Simulation summary

## amorphous Si65Al18Na17 oxide
r²SCAN+rVV10 results
remark: a learned potential made the glass
density: 2.334 g/cm³
Young's modulus: 64.9 GPa
mean coordination of the cations: 4.30
mean bond length: 1.851 Å
formation energy: -2.95 eV/atom

## Si-B-O glass (cation ratio Si:B = 69:31)
r²SCAN+rVV10 results
remark: a learned potential made the glass
density: 2.145 g/cm³
Young's modulus: 54.2 GPa
mean coordination of the cations: 3.69
mean bond length: 1.556 Å
formation energy: -2.86 eV/atom

## Sn-Si-W-O glass (cation ratio Sn:Si:W = 52:28:20)
r²SCAN with HSE06's shift results
remark: a learned potential made the glass
calculated Tauc gap: 3.82 eV
refractive index at 633 nm: 1.881

## amorphous Hf46Ta38Lu16 oxide
r2SCAN results
remark: a learned potential made the glass
static dielectric constant: 17.4

## germanium-tellurium-selenium glass (28 at.% Ge, 48 at.% Te and 24 at.% Se)
r²SCAN with HSE06's shift results
remark: a learned potential made the glass
refractive index at 1550 nm: 3.483

## germanium-silicon-selenium glass (23 at.% Ge, 17 at.% Si and 60 at.% Se)
r²SCAN+rVV10 results
remark: a learned potential made the glass
density: 4.019 g/cm³
Young's modulus: 20.1 GPa
mean coordination: 2.77
mean bond length: 2.403 Å
formation energy: -0.279 eV/atom

## Si36O48N16 glass
r²SCAN with HSE06's shift results
remark: a learned potential made the glass
calculated Tauc gap: 5.71 eV
refractive index at 633 nm: 1.589

## amorphous P9Se91
r²SCAN with HSE06's shift results
remark: a learned potential made the glass
refractive index at 1550 nm: 2.686

## amorphous Si84Al16 oxide
r²SCAN with HSE06's shift results
remark: a learned potential made the glass
calculated Tauc gap: 7.08 eV
refractive index at 633 nm: 1.489

## arsenic-tellurium-selenium-sulfur glass (5 at.% As, 10 at.% Te, 45 at.% Se and 40 at.% S)
r²SCAN with HSE06's shift results
remark: a learned potential made the glass; this method failed a lab check: Tauc gap, between like materials
calculated Tauc gap: 1.41 eV

## Ti-Pb-O glass (cation ratio Ti:Pb = 75:25)
r²SCAN with HSE06's shift results
remark: a learned potential made the glass
calculated Tauc gap: 3.57 eV
refractive index at 633 nm: 2.426

## (Hf0.66Ti0.19Zr0.15)O2 glass
r²SCAN with HSE06's shift results
remark: a learned potential made the glass
calculated Tauc gap: 4.45 eV
refractive index at 633 nm: 2.169

## germanium-phosphorus-sulfur glass (50 at.% Ge, 15 at.% P and 35 at.% S)
r²SCAN with HSE06's shift results
remark: a learned potential made the glass
refractive index at 1550 nm: 3.803

## Si25.7Al11.5O50.8N11.9 glass
r²SCAN+rVV10 results
remark: a learned potential made the glass
density: 2.575 g/cm³
Young's modulus: 112 GPa
mean coordination of the cations: 4.04
mean bond length: 1.696 Å
formation energy: -2.59 eV/atom

## silver-germanium-sulfur glass (24 at.% Ag, 19 at.% Ge and 57 at.% S)
r²SCAN+rVV10 results
remark: a learned potential made the glass
density: 4.348 g/cm³
Young's modulus: 32.5 GPa
mean coordination: 3.61
mean bond length: 2.456 Å
formation energy: -0.179 eV/atom

## germanium-antimony-tellurium-sulfur glass (10 at.% Ge, 60 at.% Sb, 9 at.% Te and 21 at.% S)
r²SCAN with HSE06's shift results
remark: a learned potential made the glass; this method failed a lab check: Tauc gap, between like materials
calculated Tauc gap: 0.375 eV

## B0.423C0.154N0.423:H glass (48 at.% H, 1.651 g/cc)
r2SCAN results
remark: a learned potential made the glass
static dielectric constant: 4.47

## La20.3Sc20.3O56.4N3 glass
r²SCAN with HSE06's shift results
remark: a learned potential made the glass
calculated Tauc gap: 4.03 eV
refractive index at 633 nm: 2.122

## La-Nb-Zr-O glass (cation ratio La:Nb:Zr = 50:38:12)
r2SCAN results
remark: a learned potential made the glass
static dielectric constant: 21.9

## Si-La-Ti-O glass (cation ratio Si:La:Ti = 67:19:14)
r²SCAN+rVV10 results
remark: a learned potential made the glass
density: 3.277 g/cm³
Young's modulus: 62.4 GPa
mean coordination of the cations: 4.62
mean bond length: 1.907 Å
formation energy: -3.16 eV/atom

## Si-Y-Al-O glass (cation ratio Si:Y:Al = 37:36:27)
HSE06 results
remark: a learned potential made the glass
calculated gap with tail states: 5.51 eV

## gallium-silicon-arsenic-selenium glass (9 at.% Ga, 36 at.% Si, 22 at.% As and 33 at.% Se)
r²SCAN+rVV10 results
remark: a learned potential made the glass
density: 3.818 g/cm³
Young's modulus: 38.3 GPa
mean coordination: 3.17
mean bond length: 2.380 Å
formation energy: -0.169 eV/atom

## amorphous Si51Al49 oxynitride with 46% N
r2SCAN results
remark: a learned potential made the glass
static dielectric constant: 8.33

## germanium-tellurium-selenium glass (25 at.% Ge, 30 at.% Te and 45 at.% Se)
r²SCAN with HSE06's shift results
remark: a learned potential made the glass; this method failed a lab check: Tauc gap, between like materials
calculated Tauc gap: 1.20 eV

## Ta-Pb-Ti-O glass (cation ratio Ta:Pb:Ti = 50:45:5)
r²SCAN+rVV10 results
remark: a learned potential made the glass
density: 7.923 g/cm³
Young's modulus: 53.2 GPa
mean coordination of the cations: 5.60
mean bond length: 2.210 Å
formation energy: -2.51 eV/atom

## amorphous Sb28Si14Se58
r²SCAN+rVV10 results
remark: a learned potential made the glass
density: 4.512 g/cm³
Young's modulus: 17.9 GPa
mean coordination: 2.59
mean bond length: 2.513 Å
formation energy: -0.257 eV/atom

## glassy zirconium-niobium-aluminum (78 at.% Zr, 14 at.% Nb and 8 at.% Al)
r2SCAN results
remark: a learned potential made the glass
density: 6.511 g/cm³
mean coordination: 12.4
mean bond length: 3.157 Å
formation energy: 0.0563 eV/atom

## Si-Al-Ti-Zr-O glass (cation ratio Si:Al:Ti:Zr = 65:18:11:6)
r2SCAN results
remark: a learned potential made the glass
static dielectric constant: 5.46

## germanium-tellurium-selenium glass (11 at.% Ge, 50 at.% Te and 39 at.% Se)
r²SCAN with HSE06's shift results
remark: a learned potential made the glass
refractive index at 1550 nm: 3.671

## amorphous Zr50Ti30Ba20 oxide
r²SCAN+rVV10 results
remark: a learned potential made the glass
density: 4.908 g/cm³
Young's modulus: 97.1 GPa
mean coordination of the cations: 6.30
mean bond length: 2.244 Å
formation energy: -3.52 eV/atom

## Si21.8Y13.9Al1.9O53.1N9.4 glass
r²SCAN with HSE06's shift results
remark: a learned potential made the glass
calculated Tauc gap: 5.49 eV
refractive index at 633 nm: 1.764

## amorphous B37Si32Y31 oxide
r²SCAN with HSE06's shift results
remark: a learned potential made the glass
calculated Tauc gap: 6.65 eV
refractive index at 633 nm: 1.680